{"compound": "baddeleyite-type HfO2", "system": "point defect W_{Hf}, total magnetization (μB): 2 for q = -2, 1 for q = -3, metastable minimum for q = -3", "method": "DFT-r2SCAN", "remark": "one charge is never the lowest (negative U); the same atoms are lower as another defect; one charge would lose its carrier to a band; the host also self-traps holes; such energies were too low in their lab check", "photon energy of vertical emission on hole capture at charge -3, if radiative [eV]": 3.57}